Relaxed structures from a DFT study of Pb on Ge's site in Ge4SeS3 (P-1)

They can include metastable forms and reference structures, such as a clean host or a free molecule. Learned potentials proposed many of the starting structures, and made any amorphous part.

A periodic cell (Ge31PbS24Se8), relaxed in HSE06:
64
Lattice="2.3529 -11.3034 -0.0003 -11.5463 -0.0593 -0.0006 -3.515 2.8268 -10.6645" pbc="T T T"
Ge -1.081 -7.378 -9.451
Ge -10.307 -4.624 -9.362
Ge -8.051 -1.778 -9.418
Ge -2.259 -1.732 -9.414
Ge -11.488 1.012 -9.363
Ge -5.717 1.023 -9.38
Ge -6.907 -7.424 -9.338
Ge -4.534 -4.559 -9.265
S -3.447 -7.852 -9.078
S -12.695 -5.023 -9.07
S -10.417 -2.212 -9.069
S -4.639 -2.18 -9.051
S -13.872 0.619 -9.06
S -8.104 0.639 -9.067
S -9.236 -7.864 -9.049
S -6.925 -4.997 -9.023
Se -0.598 -7.753 -6.96
S -9.789 -5.025 -7.007
S -3.984 -5.002 -6.975
S -10.949 0.615 -7.017
S -5.185 0.653 -7.027
Se -6.358 -7.801 -6.907
Se -7.552 -2.132 -6.927
Se -1.768 -2.104 -6.927
Ge -9.65 -7.419 -6.678
Ge -3.842 -7.41 -6.709
Ge -7.432 -4.649 -6.669
Ge -1.599 -4.625 -6.699
Ge -10.808 -1.777 -6.702
Ge -5.046 -1.733 -6.679
Ge -8.582 0.963 -6.701
Ge -2.818 1.026 -6.689
Ge -4.151 -9.523 -4.033
Ge -7.666 -6.787 -3.99
Ge -1.91 -6.751 -4.039
Ge -11.098 -3.901 -3.961
Ge -5.298 -3.879 -3.992
Ge -8.865 -1.12 -3.955
Ge -9.887 -9.524 -3.921
Ge -3.102 -1.121 -3.925
S -1.809 -9.13 -3.815
Se -5.158 -6.403 -3.78
Se -6.351 -0.749 -3.753
S -7.501 -9.184 -3.7
Se -10.939 -6.424 -3.748
S -8.732 -3.518 -3.665
S -2.933 -3.528 -3.685
Se -12.133 -0.756 -3.738
S -4.602 -9.177 -1.651
S -2.304 -6.336 -1.657
S 1.354 -9.106 -1.558
S -8.03 -6.325 -1.626
S -5.804 -3.574 -1.629
S -0.033 -3.489 -1.604
S -3.484 -0.855 -1.573
S -9.265 -0.682 -1.598
Ge -7.008 -9.565 -1.347
Ge -10.366 -6.791 -1.263
Ge -4.663 -6.769 -1.299
Ge -8.177 -3.931 -1.332
Ge -2.417 -3.909 -1.331
Ge -5.833 -1.182 -1.27
Ge -11.634 -1.13 -1.267
Pb -1.333 -9.463 -1.103

A periodic cell (Ge31PbS24Se8, charge +2), relaxed in HSE06:
64
Lattice="2.3529 -11.3034 -0.0003 -11.5463 -0.0593 -0.0006 -3.515 2.8268 -10.6645" pbc="T T T"
Ge -8.09 -1.73 -9.455
Ge -2.311 -1.702 -9.541
Ge -11.466 1.033 -9.359
Ge -6.965 -7.388 -9.305
Ge -1.034 -7.438 -9.35
Ge -10.282 -4.641 -9.305
Ge -5.748 1.043 -9.331
Ge -4.594 -4.497 -9.157
S -10.436 -2.207 -9.069
S -4.672 -2.134 -9.104
S -13.884 0.616 -9.115
S -8.127 0.701 -9.084
S -9.288 -7.845 -9.013
S -3.437 -7.843 -9.036
S -12.679 -5.09 -9.009
S -6.964 -4.947 -8.97
Se -1.714 -2.198 -6.964
Se -7.593 -2.085 -6.962
S -10.966 0.619 -7.013
S -5.183 0.668 -7.019
Se -6.419 -7.751 -6.879
S -9.813 -5.025 -6.947
S -4.005 -4.967 -6.926
Se -0.606 -7.854 -6.844
Ge -2.796 0.939 -6.775
Ge -3.909 -7.389 -6.654
Ge -1.596 -4.711 -6.692
Ge -10.738 -1.769 -6.703
Ge -5.107 -1.705 -6.73
Ge -8.609 1.005 -6.71
Ge -9.649 -7.434 -6.626
Ge -7.465 -4.604 -6.613
Ge -2.792 -1.44 -4.589
Ge -7.701 -6.766 -3.981
Ge -5.214 -3.898 -3.991
Ge -9.021 -1.067 -4.024
Ge -3.889 -9.59 -3.914
Ge -9.895 -9.506 -3.883
Ge -2.029 -6.319 -3.934
Ge -11.061 -3.846 -3.937
Se -12.079 -0.758 -3.767
Se -6.546 -0.738 -3.85
S -7.488 -9.16 -3.687
Se -11.051 -6.362 -3.735
Se -5.204 -6.398 -3.741
S -2.745 -3.826 -3.706
S -8.714 -3.457 -3.695
S -1.564 -10.133 -3.433
S -3.71 -0.473 -2.143
S -5.741 -3.454 -1.662
S -4.547 -9.188 -1.623
S -8.05 -6.261 -1.628
S -9.318 -0.657 -1.635
S 1.44 -9.057 -1.506
S -2.314 -6.365 -1.538
S 0.054 -3.503 -1.538
Ge -8.142 -3.863 -1.37
Ge -6.004 -1.051 -1.409
Ge -7.001 -9.545 -1.345
Ge -4.705 -6.788 -1.25
Ge -10.362 -6.741 -1.261
Ge -2.315 -3.94 -1.25
Ge -11.651 -1.124 -1.243
Pb -1.17 -9.327 -0.728

A periodic cell (Ge31PbS24Se8), relaxed in DD-RSH-CAM:
64
Lattice="2.3529 -11.3034 -0.0003 -11.5463 -0.0593 -0.0006 -3.515 2.8268 -10.6645" pbc="T T T"
Ge -1.084 -7.378 -9.462
Ge -10.306 -4.626 -9.368
Ge -8.053 -1.778 -9.428
Ge -2.261 -1.732 -9.423
Ge -11.487 1.01 -9.369
Ge -5.716 1.02 -9.386
Ge -6.91 -7.425 -9.344
Ge -4.533 -4.558 -9.266
S -9.241 -7.865 -9.05
S -3.45 -7.853 -9.08
S -12.697 -5.021 -9.075
S -10.42 -2.212 -9.071
S -4.642 -2.179 -9.053
S -13.874 0.62 -9.065
S -8.105 0.64 -9.072
S -6.927 -4.995 -9.026
Se -0.601 -7.75 -6.962
S -9.789 -5.025 -7.005
S -3.982 -5.002 -6.971
S -10.949 0.615 -7.016
S -5.184 0.653 -7.026
Se -6.361 -7.799 -6.905
Se -7.554 -2.13 -6.928
Se -1.771 -2.102 -6.927
Ge -9.649 -7.421 -6.672
Ge -3.84 -7.411 -6.704
Ge -7.431 -4.65 -6.664
Ge -1.596 -4.626 -6.695
Ge -10.806 -1.778 -6.697
Ge -5.044 -1.733 -6.674
Ge -8.58 0.961 -6.698
Ge -2.817 1.025 -6.686
Ge -4.153 -9.522 -4.037
Ge -7.669 -6.786 -3.995
Ge -1.912 -6.75 -4.045
Ge -11.1 -3.9 -3.964
Ge -5.3 -3.877 -3.995
Ge -8.867 -1.118 -3.96
Ge -9.888 -9.523 -3.925
Ge -3.103 -1.12 -3.93
S -1.81 -9.131 -3.821
Se -5.156 -6.405 -3.779
Se -6.349 -0.751 -3.753
S -7.501 -9.184 -3.702
Se -10.937 -6.427 -3.748
S -8.733 -3.518 -3.665
S -2.933 -3.528 -3.687
Se -12.129 -0.758 -3.738
S -2.302 -6.335 -1.656
S -4.601 -9.178 -1.647
S 1.359 -9.11 -1.554
S -8.028 -6.323 -1.623
S -5.803 -3.576 -1.624
S -0.031 -3.49 -1.599
S -3.478 -0.857 -1.572
S -9.262 -0.681 -1.595
Ge -7.009 -9.562 -1.341
Ge -10.363 -6.793 -1.253
Ge -4.662 -6.769 -1.29
Ge -8.179 -3.928 -1.326
Ge -2.418 -3.907 -1.325
Ge -5.829 -1.182 -1.261
Ge -11.632 -1.13 -1.258
Pb -1.335 -9.46 -1.097

A periodic cell (Ge31PbS24Se8, charge +2), relaxed in DD-RSH-CAM:
64
Lattice="2.3529 -11.3034 -0.0003 -11.5463 -0.0593 -0.0006 -3.515 2.8268 -10.6645" pbc="T T T"
Ge -2.311 -1.703 -9.56
Ge -8.092 -1.729 -9.467
Ge -1.033 -7.441 -9.358
Ge -11.465 1.033 -9.365
Ge -6.969 -7.389 -9.312
Ge -10.281 -4.643 -9.309
Ge -5.745 1.043 -9.334
Ge -4.593 -4.494 -9.155
S -10.439 -2.208 -9.073
S -4.674 -2.128 -9.108
S -13.885 0.616 -9.122
S -8.127 0.704 -9.089
S -9.293 -7.845 -9.013
S -3.436 -7.843 -9.035
S -12.681 -5.092 -9.011
S -6.967 -4.945 -8.971
Se -1.715 -2.197 -6.971
Se -7.596 -2.081 -6.966
S -10.966 0.617 -7.013
S -5.181 0.669 -7.014
Se -6.423 -7.747 -6.879
S -9.813 -5.027 -6.944
S -4.005 -4.966 -6.92
Se -0.609 -7.855 -6.841
Ge -2.793 0.936 -6.775
Ge -1.595 -4.712 -6.687
Ge -10.736 -1.771 -6.699
Ge -5.105 -1.705 -6.726
Ge -8.609 1.005 -6.708
Ge -9.649 -7.437 -6.618
Ge -3.908 -7.391 -6.646
Ge -7.464 -4.603 -6.607
Ge -2.795 -1.439 -4.599
Ge -7.704 -6.764 -3.987
Ge -5.213 -3.894 -3.992
Ge -9.025 -1.062 -4.031
Ge -3.88 -9.583 -3.915
Ge -9.895 -9.508 -3.884
Ge -2.036 -6.329 -3.94
Ge -11.062 -3.851 -3.938
Se -6.545 -0.736 -3.851
Se -12.078 -0.761 -3.762
S -7.487 -9.158 -3.689
Se -11.053 -6.371 -3.736
Se -5.204 -6.399 -3.739
S -2.743 -3.828 -3.709
S -8.716 -3.453 -3.696
S -1.557 -10.134 -3.434
S -3.704 -0.474 -2.147
S -5.739 -3.452 -1.656
S -4.545 -9.187 -1.62
S -8.05 -6.26 -1.626
S -9.315 -0.657 -1.634
S 1.446 -9.061 -1.502
S -2.315 -6.363 -1.535
S 0.054 -3.506 -1.534
Ge -8.142 -3.861 -1.365
Ge -5.998 -1.045 -1.401
Ge -7.002 -9.543 -1.341
Ge -10.362 -6.745 -1.256
Ge -4.705 -6.784 -1.239
Ge -2.32 -3.937 -1.245
Ge -11.65 -1.125 -1.23
Pb -1.174 -9.326 -0.728
